compound & case & method & remark & transition-state energy referenced to the reactants at infinite separation [eV] \\
\hline
hydroxylated m-ZrO$_{2}$($\bar{1}$11) with 4.5 bridging OH/nm² & reaction butanal → butanal* (bound by its C and its O), 1.33 nm² cell & optB88-vdW//r²SCAN+rVV10 & r2SCAN+rVV10 missed its lab check on barriers & -1.12 \\